Computed values

| crystal | case | theory | remark | E$_{seg}$^FS, substitutional solute from bulk WSi$_{2}$ to the WSi$_{2}$ fracture surface (negative = bound) [eV] |
|---|---|---|---|---|
| Al substituting for Si at the coincidence interface of tetragonal WSi2(110) with N-terminated TiN(111) | one solute atom per 0.71 nm², matched at 4:9 surface cells, rotated by 0.2°, TiN strained by 1.2% and 0.4% | r²SCAN | not checked against measurements; an idealized interface, with no sites tried inside the TiN; may not be fully relaxed; the fracture surfaces are metastable | -0.27 |